Simulation summary

PBEsol with a finer k-mesh on r²SCAN+rVV10 geometries run on a shorted capacitor of wurtzite Al0.67Sc0.33N (0001) between Mo(110) electrodes, 8 cation planes thick, ordered alloy with zigzag chains of the rarer cation, bcc Mo strained to fit the film, abrupt single-domain model, with 1/3 N removed and 1/3 O added for each outermost cation at its top interface (remark: not checked against measurements) finished: energy difference between polarization states (up minus down) = -0.27 J/m2
PBEsol with a finer k-mesh on r²SCAN+rVV10 geometries run on wurtzite AlN(0001) capacitor with short-circuited Pt(111) electrodes, 8 cation planes thick, fcc Pt strained to fit the film, abrupt single-domain model, with 1/3 N added for each outermost cation at its top interface (remark: not checked against measurements; an electrode reconstructed) finished: energy difference between polarization states (up minus down) = 0.14 J/m2
PBEsol with a finer k-mesh on r²SCAN+rVV10 geometries run on shorted FeCAP made of (001)-oriented Pca21 ZrO2 and Mo(110) electrodes, 8 cation planes thick, bcc Mo strained to fit the film, abrupt single-domain model, polarization counted from cubic fluorite, with 1/2 O removed for each outermost cation at its top interface (remark: not checked against measurements) finished: energy difference between polarization states (up minus down) = 0.05 J/m2
spin-polarized r²SCAN+rVV10 on geometries relaxed without spin run on TaN/o-Hf0.5Zr0.5O2/TaN stack in short circuit ((001)-oriented Pca2_1 film, Ta-terminated (111) electrodes), 8 cation planes thick, ordered alloy, rock-salt TaN strained to fit the film, abrupt single-domain model, polarization counted from cubic fluorite, with 1/2 O removed and 1/2 F added for each outermost cation at its top interface (remark: not checked against measurements; an electrode reconstructed) finished: energy difference between polarization states (up minus down) = -0.40 J/m2
r²SCAN+rVV10 run on a shorted capacitor of polar (Pca21) HfO2 (001) between Ti-ended TiN(111) electrodes, 8 cation planes thick, rock-salt TiN strained to fit the film, abrupt single-domain model, polarization counted from cubic fluorite, with 1 O removed for each outermost cation at its top interface (remark: not checked against measurements; an energy is sensitive to spin) finished: energy difference between polarization states (up minus down) = -0.11 J/m2
RPBE on r²SCAN+rVV10 geometries run on RuO2/o-Hf0.5Zr0.5O2/RuO2 stack in short circuit ((001)-oriented Pca2_1 film, O-terminated (100) electrodes), 8 cation planes thick, ordered alloy, rutile RuO2 strained to fit the film, abrupt single-domain model, polarization counted from cubic fluorite, with 1/2 H added for each outermost cation at its top interface (remark: not checked against measurements; an electrode reconstructed; an energy is sensitive to spin) finished: energy difference between polarization states (up minus down) = 0.27 J/m2
r²SCAN+rVV10 run on IrO2/o-Hf0.5Zr0.5O2/IrO2 stack in short circuit ((001)-oriented Pca2_1 film, O-terminated (100) electrodes), 8 cation planes thick, ordered alloy, rutile IrO2 strained to fit the film, abrupt single-domain model, polarization counted from cubic fluorite, with 1/2 O added and 1/2 H added for each outermost cation at its top interface (remark: not checked against measurements) finished: energy difference between polarization states (up minus down) = -0.84 J/m2, top-electrode voltage needed to cancel the built-in energy bias between the two polarities, to first order = 1.03 V
spin-polarized r²SCAN+rVV10 on geometries relaxed without spin run on shorted capacitor of wurtzite Al0.67Sc0.33N (0001) on Pt(111) and under Pd(111), 8 cation planes thick, ordered alloy with zigzag chains of the rarer cation, fcc Pt and fcc Pd strained to fit the film, abrupt single-domain model (remark: not checked against measurements) finished: energy difference between polarization states (up minus down) = 0.15 J/m2